DFT results

Crystal	Space group	Case	Functional	Result
monoclinic PdPtSeBr2	Cm, no. 8	-	r2SCAN+rVV10	heat of formation -0.36 eV atom⁻¹
orthorhombic ordered Ge0.5Si0.5O2	Cmcm, no. 63	temperature: 300	Boltzmann equation in PET-MAD (on a structure that the potential relaxed and DFT didn't)	phonon mean free path at 50% cumulative lattice thermal conductivity at 300 K (BTE, machine-learning potential) 61.0 nm